Task: estimate the r2SCAN+D3(BJ) result for C4H4N6S2 (C2/c, monoclinic).
Answer: smallest first-neighbour distance of nitrogen 1.045 Å and largest N–ligand distance in the first coordination shell 1.366 Å

Task: estimate the r2SCAN+D3(BJ) result for C5H11NO2 (P21/c, monoclinic).
Answer: smallest first-neighbour distance of nitrogen 1.011 Å and largest N–ligand distance in the first coordination shell 1.017 Å

Task: estimate the HSE06+D3 result for C14H14Cl2N2O4Pt (C2/c, monoclinic).
Answer: smallest first-neighbour distance of nitrogen 1.341 Å and largest N–ligand distance in the first coordination shell 1.342 Å

Task: estimate the HSE06+D3 result for C14H20CuF12N2O2 (P2/c, monoclinic).
Answer: smallest first-neighbour distance of nitrogen 1.017 Å and largest N–ligand distance in the first coordination shell 1.017 Å

Q: What does r2SCAN+D3(BJ) give for C4H4N8 (P21/c, monoclinic)?
A: The smallest first-neighbour distance of nitrogen is 1.246 Å and the largest N–ligand distance in the first coordination shell is 1.370 Å.

Task: estimate the PBEsol result for AgAuN2O6 (P2, monoclinic).
Answer: smallest first-neighbour distance of nitrogen 1.249 Å and largest N–ligand distance in the first coordination shell 1.328 Å

Q: What does rVV10 give for C20H12F2N4O4 (C2/c)?
A: The smallest first-neighbour distance of nitrogen is 1.337 Å and the largest N–ligand distance in the first coordination shell is 1.355 Å.

Q: What does r2SCAN+D3(BJ) give for C7H3F2N (P21/m, monoclinic)?
A: The smallest first-neighbour distance of nitrogen is 1.156 Å and the largest N–ligand distance in the first coordination shell is 1.156 Å.

Task: estimate the r2SCAN+rVV10 result for C6H8Cl2N2Pd (P2/c, monoclinic).
Answer: smallest first-neighbour distance of nitrogen 1.024 Å and largest N–ligand distance in the first coordination shell 1.029 Å

Task: estimate the r²SCAN result for HfMo2N2Ti (Pm, monoclinic).
Answer: smallest first-neighbour distance of nitrogen 2.091 Å and largest N–ligand distance in the first coordination shell 2.214 Å

Task: estimate the HSE06+D3 result for C5H5FBrN (P21/m, monoclinic).
Answer: smallest first-neighbour distance of nitrogen 1.066 Å and largest N–ligand distance in the first coordination shell 1.066 Å